Calculated properties

## 4H-SiC [P63mc], Bi on C's site, 4H polytype, hexagonal (h) C site, charge +1
GGA-PBEsol results
remark: from a small supercell, whose images affect the defect strongly
Bi self-force constant along the softest principal axis: 25.1 eV/Å²
on-site force constant of Bi along the intermediate principal axis: 25.5 eV/Å²
on-site force constant of Bi along the stiffest direction: 25.5 eV/Å²